MoSi2 in I4/mmm, dissolved Ni, rich limits set by the pure elements or spontaneous vacancies, ignoring other compounds / DFT (r2SCAN) (remark: this method missed its lab check; may not be converged with the cell's size; this route is in doubt) / Q (V_Mo mechanism, equilibrium, Mo-rich, from the most stable site) 11.38 eV / equilibrium activation energy Q for diffusion via Si vacancies in the Mo-rich limit, measured from its lowest-energy site 2.58 eV / equilibrium activation energy Q for diffusion via Mo vacancies in the Si-rich limit, measured from its lowest-energy site 8.50 eV / Q (V_Si mechanism, equilibrium, Si-rich, from the most stable site) 3.93 eV
Mo2N in I4_1/amd, no. 141, Cu solute, rich limits set by the pure elements or spontaneous vacancies, ignoring other compounds / optB86b-vdW on r2SCAN geometries (remark: the same calculation in r2SCAN missed its lab check; the host's order may not be its lowest; the perfect host can distort, which makes this less sure; may not be converged with the cell's size; this route is in doubt) / Q (V_Mo mechanism, equilibrium, Mo-rich, from the most stable site) 3.16 eV / equilibrium activation energy Q for diffusion via Mo vacancies in the N-rich limit, measured from its lowest-energy site 2.91 eV
MoN in Pnma, no. 62, Si solute, rich limits set by the pure elements or spontaneous vacancies, ignoring other compounds / RPBE on r2SCAN geometries (remark: the same calculation in r2SCAN missed its lab check; the perfect host can distort, which makes this less sure; may not be converged with the cell's size; this route is in doubt) / Q (V_Mo mechanism, equilibrium, Mo-rich, from the most stable site) 2.40 eV / equilibrium activation energy Q for diffusion via Mo vacancies in the N-rich limit, measured from its lowest-energy site 1.96 eV